Cu3NiO6 (space group P2/m) (share: 10) was studied in HSE06 with 10% exact exchange, where its HSE06 band gap with 10% exact exchange equals 0.32 eV.